Calculated properties

We ran a mean-field microkinetic model on r²SCAN+rVV10//rev-vdW-DF2 (worse than guessing on published processes) on Mo growth on Mo(111) by thermal ALD, half-cycle A: Mo(C6H6)2, half-cycle B: H2 (doses: 10 Pa for 2 s then 100 Pa for 10 s, with 5 s purges) (remark: this model missed its lab check; the model has no sink for the precursor's carbon, so any that stays limits growth; no growth of Mo, with solid C favoured; that may be false, as this functional puts deposition too far uphill) and found that its net Mo deposition per ALD cycle at 200 °C is 0.00 atoms/nm² and its net Mo deposition per ALD cycle at 300 °C is 0.00 atoms/nm².

When thermal ALD of MoSi2 on Mo/Si-terminated tetragonal MoSi2(110) from Mo((CH3)3CN)2(N(CH3)2)2, then SiHCl3, then H2 (doses: 10 Pa for 2 s then 100 Pa for 10 s then 100 Pa for 10 s, with 5 s purges) is calculated with a mean-field microkinetic model on RPBE//rev-vdW-DF2 (worse than guessing on published processes) (remark: this model missed its lab check; growth from the precursor alone may be false; the model has no sink for the precursor's carbon, so any that stays limits growth; some by-products' volatility is assumed; saturation is unsure, as dense layers rebuild the surface; no growth of MoSi2; that may be false, as this functional puts deposition too far uphill), the net Mo deposition per ALD cycle at 100 °C is 0.00 atoms/nm², the net Si deposition per ALD cycle at 100 °C is 0.00 atoms/nm², the net Mo deposition per ALD cycle at 200 °C is 0.00 atoms/nm², the net Si deposition per ALD cycle at 200 °C is 0.00 atoms/nm², the net Mo deposition per ALD cycle at 300 °C is 0.00 atoms/nm² and the net Si deposition per ALD cycle at 300 °C is 0.00 atoms/nm².